Ba₂MgAu (P4/mmm), (110) face, film 8.5 angstroms in thickness by HSE06 (remark: doubtful: it includes the strain energy of another functional's geometry) => surface energy per unit area 0.41 J m⁻²